Simulation summary

1. sodium tungstate (space group I-42m): AM05 calculated minimum direct energy gap 5.097 eV